Simulation summary

LiNpCl6 (C2/m) | r2SCAN+rVV10 shifted to the HSE06 gap | refractive index at long wavelengths 1.93 | electronic permittivity 3.72 | refractive index at 589 nm 2.02 | birefringence at long wavelengths 0.064 | birefringence at 589 nm 0.088 | onset of direct absorption at 1 per μm 3.00 eV
Rb2Cu2NiCl6 (P-1) | r2SCAN+U+rVV10 shifted to the HSE06 gap | refractive index at long wavelengths 1.78 | electronic permittivity 3.19 | refractive index at 589 nm 1.83 | birefringence at long wavelengths 0.078 | birefringence at 589 nm 0.096 | Abbe number 22
CaFeCl6 (C2/c) | r2SCAN+U+rVV10 shifted to the HSE06 gap | refractive index at long wavelengths 2.12 | electronic permittivity 4.60 | refractive index at 589 nm 2.74 | birefringence at long wavelengths 0.659 | birefringence at 589 nm 2.149 | onset of direct absorption at 1 per μm 1.63 eV
C8H10FeO4 (P-1) | r2SCAN+rVV10 shifted to the HSE06 gap | refractive index at long wavelengths 1.68 | electronic permittivity 2.83 | refractive index at 589 nm 1.73 | birefringence at long wavelengths 0.244 | birefringence at 589 nm 0.353 | Abbe number 9.8